Simulation summary

harmonic transition-state theory on rev-vdW-DF2 predicts that AlHCl₂(a) → AlCl₂(a) + H(a) on the Co(0001) facet (remark: this method missed its lab check on barriers; no saddle, as the path falls straight to the products) has a log10 of the reverse reaction rate per site in s⁻¹ at unit coverages and 300 °C of 7.5 and a log₁₀ of the surface reaction probability per collision from the gas phase at 300 °C of 0.0.
harmonic transition-state theory on rev-vdW-DF2 gives the reaction CO* → C* + O* on Si/Ti-terminated C54-TiSi2(131) (axes a < b < c) (remark: this method missed its lab check on barriers; the surface itself rearranges) a log10 of the reverse reaction rate per site in s⁻¹ at unit coverages and 300 °C of -4.5.
harmonic transition-state theory on optB88-vdW//rev-vdW-DF2 gives SiI₃* → SiI₂* + I* on the Ni/Si-terminated NiSi(010) surface (lattice parameters b < a < c) (remark: the same calculation in rev-vdW-DF2 missed its lab check on barriers) a log10 of the reverse reaction rate per site in s⁻¹ at unit coverages and 300 °C of 5.3.
harmonic transition-state theory on r2SCAN+rVV10//rev-vdW-DF2 predicts that the reaction SiH4* → SiH3* + H* on Si-terminated IrSi(011) (axes b < a < c) precovered with 4.4 PF3 per nm² (1.57 nm² cell) (remark: the same calculation in rev-vdW-DF2 missed its lab check on clean surfaces' barriers; an adsorbed state may be short-lived; the saddle is mainly another motion than the bond's breaking) has a log10 of the reverse reaction rate per site in s⁻¹ at unit coverages and 300 °C of 4.4.